Computed values

## KMnS2 [I-4m2]
r2SCAN results
energy of formation: -1.06 eV per atom